Calculated properties

chlorine-terminated Ge(001)-2×1 surface, neutral Pb atom on Ge's site, periodic surface cell, 1.28 nm² | HSE06-D3(BJ)//r²SCAN+rVV10 (remark: r2SCAN+rVV10 missed its lab check) | energy of the atom in the outermost layer relative to the ninth layer: -0.10 eV | segregation energy from layer 9 to layer 2, negative if favorable: -0.11 eV | ΔE(9→3) between dimer rows, negative when favorable: -0.21 eV | E(layer 3, under a dimer row) − E(layer 9): 0.07 eV | E$_{seg}$, 9th → 4th layer, between dimer rows (negative if favorable): -0.16 eV | ΔE(9→4) under a dimer row, negative when favorable: 0.13 eV
gaseous W(CO)(PH3), name: carbonyl(phosphine)tungsten | G0W0@ωB97X-D3(BJ)//ωB97X-D3(BJ) (remark: not checked against measurements) | vertical ionization energy from occupied level 1 (counted from the HOMO, degenerate levels as one): 6.4 eV | vertical ionization energy from occupied level 2 (counted from the HOMO, degenerate levels as one): 6.9 eV | vertical ionization energy from occupied level 3 (counted from the HOMO, degenerate levels as one): 7.1 eV | vertical ionization energy from occupied level 4 (counted from the HOMO, degenerate levels as one): 7.1 eV | vertical ionization energy from occupied level 5 (counted from the HOMO, degenerate levels as one): 7.2 eV | vertical ionization energy from occupied level 6 (counted from the HOMO, degenerate levels as one): 7.4 eV
amorphous Si$_{40}$O$_{40}$N$_{18}$C$_{10}$H$_{14}$ cell representing SiOCN with 11 at.% H, reaction Si-O + H2S → Si-SH + H-O of one molecule with one Si-O bond, avg. over 3 typical bond sites | r²SCAN+rVV10 (remark: barely checked against measurements; the glass is a bond-switching model; probably about 0.2 eV too low, to judge by coupled cluster on molecules; at some sites the attacked bond doesn't fully break) | E(TS) − E(free molecule) − E(empty glass): 2.52 eV | transition-state energy above the molecule's lowest state beside the bond: 2.51 eV
Mg3/Co(0001), no chemical reaction with the support | RPBE (remark: the same calculation in r2SCAN+rVV10 missed its lab check; the program warned about an electronic state) | flat-lying to heaped or upright conversion energy: 2.63 eV
reaction TaCp(CO)4(g) + 2 SiH4(g) → TaSi2(s) + 5/2 C2H4(g) + 4 CO(g) + 3/2 H2(g) | r²SCAN+rVV10//rev-vdW-DF2 (remark: this method missed its lab check, putting depositions too far uphill) | ΔE$_{el}$ for the reaction: 2.20 eV | reaction free energy ΔG(T = 200 °C, p$_i$ = 1 bar for each gas): -1.20 eV | reaction free energy ΔG(T = 300 °C, p$_i$ = 1 bar for each gas): -1.91 eV | reaction free energy ΔG(T = 400 °C, p$_i$ = 1 bar for each gas): -2.61 eV
amorphous In-Ga-Zn-O (In:Ga:Zn = 2:1:2), Zn atom (bonded to 5 O; 3.73 Å from the defect) at interstitial H (charge -1; as H on metal; nearest metals Zn at 1.6 Å, In at 1.9 Å, Ga at 3.4 Å, Zn at 3.5 Å and Zn at 3.5 Å) | HSE06 on r²SCAN geometries (remark: such values missed their lab check; a learned potential made the glass; usually not the lowest form at this charge) | nuclear quadrupole coupling constant C_Q of ⁶⁷Zn: 13.9 MHz
protolytic elimination of HCl from Ta(CH$_3$)$_3$Cl$_2$ + CH$_3$SH to form Ta(CH$_3$S)(CH$_3$)$_3$Cl in the gas phase | transition-state theory with Eckart tunneling on ωB97M-V//ωB97X-D3(BJ) (remark: this method missed its lab check on rates) | log10 of the per-collision reaction probability at 100 °C in the high-pressure limit: -16.3 | log10 of the per-collision reaction probability at 200 °C in the high-pressure limit: -13.8 | log10 of the per-collision reaction probability at 300 °C in the high-pressure limit: -12.2 | log10 of the per-collision reaction probability at 400 °C in the high-pressure limit: -11.1
reaction Rh(EtCp)(chd)* → Rh(chd)* + (EtCp)* on Rh(100), chd: 1,3-cyclohexadiene | RPBE//rev-vdW-DF2 (remark: the path may rise further; only an estimate, as no saddle converged; the reactant is unbound in this method, so this means little) | E$_{TS}$ − E$_{IS}$, with the adsorbed reactant as initial state: 0.23 eV
monoclinic HfO2 (space group P21/c), Ba on Hf's site next to a vacancy of O, charge -2, on the O site with 3 Hf at 2.04 to 2.14 Å, atom: Hf with 6 O at 2.10 to 2.32 Å, 2.0 Å from the defect | PBEsol ΔSCF on r²SCAN geometries (remark: such values missed their lab check, which had only other elements; the frozen core may make Hf's shifts 10 to 20% too large) | Hf 4f binding energy shift with respect to the pristine bulk: -0.95 eV
hydroxylated m-ZrO$_2$($\bar{1}$11) at a bridging OH coverage of 4.5 nm⁻², surface Zr atom (bonded to 6 O, and to P of the adsorbate; 1.6 Å below the adsorbate-free surface's top heavy atom) beside intact adsorbed PH3, areal coverage of 0.75 per square nanometer | HSE06 ΔSCF on r²SCAN+rVV10 geometries (remark: its lab check passed, but had no case like this; less sure for a transition metal in a compound) | E$_B$(Zr 3d5/2) − E$_B$(substrate Zr 3d5/2): -0.29 eV
hexagonal vanadium aluminum carbide (V$_2$AlC) (space group P6$_3$/mmc, #194), vacancy-mediated Rh diffusion, replacing aluminum, with an aluminum-site vacancy as its partner | r²SCAN | magnetic moment of Rh at the transition state: 0 μB | transition-state relaxation volume: -0.2 Å³ | closest Rh-V contact in the saddle-point configuration: 2.41 Å | closest Rh-Al contact in the saddle-point configuration: 2.44 Å
Ge(GeH$_3$)$_3$-GeH$_3$/H2O etch reaction (germanium cluster model, Ge-Ge bond breaking, H$_3$PO$_4$-assisted, aqueous), adduct-free direct pathway, 1 M etchant, 3 added explicit waters | PBE0-D3(BJ)/SMD//B3LYP-D4 (remark: this method missed its lab check; ωB97M-V's barriers for Ge and SiGe are far above those from measured etch rates) | activation free energy at 25 °C (largest rise from the reactants or any earlier minimum): 181.5 kJ mol⁻¹ | log₁₀(k$_{TST}$/s⁻¹) per bond (25 °C, [etchant] = 1 M): -19.0